First-principles data

According to r2SCAN, the F<sub>i</sub>-Au<sub>Si</sub> associate in diamond cubic Si [No. 227] (charge state -1, C1 symmetry, close to Cs) has a length of the F–Si bond at the defect center in a supercell of 64 lattice sites with single-k-point sampling of 1.631 Å and a total magnetic moment (spin contribution) of 1 μ_B.
According to r2SCAN+rVV10, the reaction SiH2(g) + H* → SiH3* (insertion in a surface bond) at a surface Ge atom on hydrogen-passivated germanium (110) surface (periodic surface cell, 1.36 nm²) (remark: not checked against measurements; no saddle was found) has a barrier height with respect to the start of the path of 0.00 eV.
At the RPBE//r2SCAN+rVV10 level, the reaction ScBr* + F* + HBr(g) → ScBr2* + HF(g) at a top Sc atom (originally bonded to 5 F) on ScF<sub>3</sub>(100) (5-fold-coordinated site) (1.62 nm^2 surface supercell) (remark: not checked against measurements; a state may be metastable) shows a reaction energy for uptake of the ligand of 0.66 eV.
According to transition-state theory with Eckart tunneling on r2SCAN-D4//ωB97X-D3(BJ), the gas-phase reaction Si(CH3)3(NHSi(CH3)3) + Si(OH)2(OSiH3)2 → Si(CH3)3(OSi(OH)(OSiH3)2) + Si(CH3)3(NH2) (second reactant: a molecular model of a geminal silanol; surface modeled: silica) (remark: not checked against measurements) has a log10 of the bimolecular rate constant in cm³/(molecule·s) at 100 °C (high-pressure limit) of -26.1, a log10 of the bimolecular rate constant in cm³/(molecule·s) at 200 °C (high-pressure limit) of -24.5, a log10 of the bimolecular rate constant in cm³/(molecule·s) at 300 °C (high-pressure limit) of -23.4 and a log10 of the bimolecular rate constant in cm³/(molecule·s) at 400 °C (high-pressure limit) of -22.7.
According to RPBE + defect scattering theory, the Cd<sub>W</sub> defect in W [No. 229] (remark: spin-orbit coupling would change it) has a Δρ<sub>0</sub>/c in the dilute limit of 8.43 μΩ cm per at.%.
At the r2SCAN+rVV10 level, Ag adatom on a free-standing GaSe monolayer containing a single top-layer Se vacancy (remark: this method missed its lab check) shows a binding energy at the global-minimum site with respect to the free atom, positive if bound of 2.40 eV, an energy at the top of the pass-through barrier, relative to the atom far from the sheet of -0.45 eV, an energy relative to bulk Ag at its deepest site of 0.77 eV, a relative energy of the pass-through transition state (zero: Ag atom in its bulk) of 2.71 eV, a most favorable site energy, adatom on the perfect sheet as reference of -1.76 eV and an E<sub>TS</sub> for penetration vs. adatom on the pristine sheet of 0.19 eV.
According to LDA, monoclinic (P21/c) ZrO2 with In on 3.12% of the cation sites and Ta on 3.12% of the cation sites (stress-free, one quasi-random Zr30InTaO64 cell) has a one third of the trace of the static dielectric tensor at fixed strain of 19.7, a minimum principal value of the static relative permittivity tensor at fixed strain of 16.0, an intermediate principal component of the static permittivity tensor (clamped) of 20.5 and a largest eigenvalue of the static dielectric tensor at fixed strain of 22.4.
According to r2SCAN+rVV10//rev-vdW-DF2, solid In(C6H14NS)2Cl (C6H14NS has SMILES CN(C)CC(C)(C)[S-]) (molecular crystal, space group P212121, 4 formula units per primitive cell) (remark: the same calculation in rev-vdW-DF2 missed its lab check on differences between like compounds) has an electronic sublimation energy (no vibrational corrections) of 137.5 kJ mol⁻¹ and a ΔH<sub>sub</sub>(298 K) estimated as ΔE<sub>static</sub> − 2RT of 132.6 kJ mol⁻¹.
At the harmonic transition-state theory on RPBE//rev-vdW-DF2 level, the reaction MoHCp2* → MoH(Cp)* + (Cp)* on Mo(110) (remark: the saddle has no imaginary mode on a rigid slab) shows a log10 of the forward rate constant in s⁻¹ at 200 °C of 11.1, a log10 of the forward rate constant in s⁻¹ at 300 °C of 11.5, a log10 of the forward rate constant in s⁻¹ at 400 °C of 11.7 and a log10 of the reverse rate coefficient in s⁻¹ per surface site at 300 °C, for unit coverages of the reacting species of 11.1.
According to HSE06 ΔSCF on r2SCAN geometries, the nearest metal to an H on metal at an O vacancy holding two H (charge 0) in amorphous In-Ga-Zn oxide (In:Ga:Zn = 3:1:1) (remark: not checked against measurements; a learned potential made the glass) has a Zn 2p ⟨ΔE<sub>b</sub>⟩ over 4 Zn sites (zero at the mean Zn binding energy of the film without defects) of 0.14 eV, a lowest Zn 2p binding energy shift among 4 Zn sites with respect to the Zn average in the defect-free film of -0.21 eV, a Zn 2p BE shift vs. the defect-free film's Zn mean (highest of 4 sites occupied by Zn) of 0.51 eV and a 1σ scatter in ΔE<sub>B</sub>(Zn 2p) over 4 sites where the atom is Zn of 0.32 eV.
At the rev-vdW-DF2//r2SCAN+rVV10 level, Mo(C6H6)2 adsorbed on a full inhibitor layer of acetylacetone (enol) (bound by Hacac → C5H7O2* + ½ H2; 3.4 per nm²) on clean TiN (100) facet (simulation cell cross-section 1.78 nm²) (remark: not checked against measurements; a structure isn't fully relaxed; its electronic state is in doubt) shows an adsorption energy for molecular (undissociated) adsorption, negative if favorable of -0.52 eV.
According to LAK on r2SCAN geometries, an In atom (bonded to 6 O at 2.15 to 2.28 Å) in indium zinc oxide (amorphous, 1 In per 1 Zn) (melt-quench model no. 1, without defects) (remark: such values missed their lab check, which had only other elements; a learned potential made the glass) has a C_Q(¹¹⁵In) of 92 MHz.
According to r2SCAN+rVV10, an unsupported (001) nanosheet comprising 4 cationic layers of orthorhombic Pca21-Hf<sub>0.5</sub>Zr<sub>0.5</sub>O<sub>2</sub> ((1×2) slab polarized along c, alternating planes of hafnium and zirconium, 1 O²⁻ per 53 Å² cell taken from the negative face and placed on the positive face) (remark: not checked against measurements; it may have no barrier to the lower form; only metastable) has a mean d(M–O_2c) at the P⁺ surface of 1.98 Å, an average Bader charge on O atoms bonded to 2 cations at the positively polarized surface of -1.24 e, a mean d(M–O_4c) at the P⁺ surface of 2.21 Å and an average Bader charge on O atoms bonded to 4 cations at the positively polarized surface of -1.35 e.
At the LAK level, TaNi2Te3 [P21/m] (r2SCAN structure, axes b < a < c) (remark: without dispersion, so weakly bound layers or chains may lie too far apart) shows a ρ·λ (constant-MFP model, with ρ taken as 3/Tr σ) of 45.0 ×10⁻¹⁶ Ω m².
According to r2SCAN+rVV10//rev-vdW-DF2, HCHO* → CH<sub>2</sub>* + O* on the Mo/Si-terminated (110) surface of tetragonal MoSi<sub>2</sub> (remark: the same calculation in rev-vdW-DF2 missed its lab check) has an E<sub>a</sub> from the adsorbed reactant of 0.97 eV and a transition-state level on the energy profile, with the gas-phase reactant as zero of -1.21 eV.
At the scalar-relativistic MP2 level, an isolated system of one neutral nitrogen atom and one neutral nickel atom (lowest electronic state found, unrestricted calculation) (remark: unlike r2SCAN's) shows a number of excess majority-spin electrons at a distance of 1.2 Å of 1, a number of excess majority-spin electrons at a distance of 1.3 Å of 1 and a number of excess majority-spin electrons at a distance of 1.4 Å of 1.